Within BLYP, MgSc2Zn (Fm-3m, no. 225) (remark: doubtful: it includes the strain energy of another functional's geometry) is found to have a heat of formation of -0.17 eV per atom.
Within LDA, a thallium-on-indium substitution (Tl_In) in indium niobate (InNbO4) (P2/c, no. 13) (1-in-4 replacement) is found to have a computed max. energy gap near EF of 2.471 eV and a computed ε(lowest unoccupied) − ε(highest occupied) of 2.471 eV.
A neutral F vacancy in FeZrF6 (Fm-3m) (32-atom cell, from the pure elements) was studied in GGA-PBEsol, where its defect formation energy equals 5.65 eV.
A selenium-on-chlorine substitution (Se_Cl) in LiH3N3C3O3Cl (R3m, no. 160) (1-in-4 replacement) was studied in GGA-PBEsol, where its net spin magnetisation per cell equals 1 Bohr magnetons and its largest on-site spin moment equals 0.407 Bohr magnetons.
The (010) surface of Sr3Cu2Ge3 (Cmcm, no. 63) (11.4 Å thick film) was studied in WC, where its electronic DOS in a window of about ±0.2 eV centered on the Fermi energy equals 0.726 states/eV per atom.
Within r²SCAN+rVV10, a lead-on-aluminum substitution (Pb_Al) in alumina (Al2O3) (Pbcn, no. 60) (1-in-16 replacement) (remark: doubtful: the cell isn't fully relaxed) is found to have a net spin magnetisation per cell of 1 Bohr magnetons and a largest on-site spin moment of 0.216 Bohr magnetons.
An yttrium-on-scandium substitution (Y_Sc) in Ba3Sc2ZrO9 (P-3m1, no. 164) (1-in-4 replacement) was studied in BEEF-vdW (remark: doubtful: it includes the strain energy of another functional's geometry), where its substitutional energy equals 0.40 eV.
Within r²SCAN, the (11-20) surface of CoAg (P3m1, no. 156) (6.7 Å thick film) is found to have a magnetization M of 0.98 Bohr magnetons per atom.
Within r²SCAN, the (110) surface of HfPtCuIn (F-43m, no. 216) (4.6 Å thick film) is found to have a computed VBM–CBM gap of 0.00 eV.
The (110) surface of Ir3Ni7 (C2/m, no. 12) (10.4 Å thick film) was studied in GGA-PBEsol, where its γ_surf equals 2.84 J m-2.
Within r²SCAN, a neutral gallium-on-iron antisite (Ga_Fe) (site 3 of 3) in Fe3Co4Ga (P4/mmm, no. 123) (32-atom host supercell) is found to have an electronic DOS in a window of about ±0.4 eV centered on the Fermi energy of 0.303 states/eV per atom, a spin polarization around the Fermi energy of 6.89 %, a net spin magnetisation per cell of 54.97 Bohr magnetons and a largest on-site spin moment of 3.051 Bohr magnetons.
The (100) surface of Mg5Se4Te (I-4m2, no. 119) (6.4 Å thick film) was studied in GGA-PBEsol, where its ionization potential (IP) equals 5.42 eV.
Within r²SCAN, the (10-11) surface of RuCu2Al6 (P-3m1, no. 164) (9.9 Å thick film) is found to have a mean nearest-neighbor separation of 2.439 Å, a film thickness (nucleus to nucleus) of 9.047 Å and a shortest nearest-neighbor distance of 2.376 Å.
The (100) surface of Ti2Ta5 (I4/mmm, no. 139) (8.2 Å thick film) was studied in BEEF-vdW (remark: doubtful: it includes the strain energy of another functional's geometry), where its γ_surf equals 2.32 J m-2.
Within r²SCAN, the (001) surface of Hf4NbN4 (I4/m, no. 87) (9.1 Å thick film) is found to have an electronic DOS in a window of about ±0.2 eV centered on the Fermi energy of 0.328 states/eV per atom.
Sn substituting for Ga (4-fold site) in Sr2Rh4ZnGa3 (C222) (1 in 9) was studied in vdW-DF2, where its electronic DOS in a window of about ±0.4 eV centered on the Fermi energy equals 0.376 states/eV per atom.